First-principles data

formula	symmetry	case	functional	remark	result
Ga4AlN3P2 (100) surface	C2	11.5 Å film	r2SCAN meta-GGA	-	electron affinity χ 4.86 eV
Ti2Co3Al2	R3m	-	EAM (force field)	doubtful: it relaxed to a cell whose proportions differ from the given one's by over 8%	average volume per atom 14.5 A^3/atom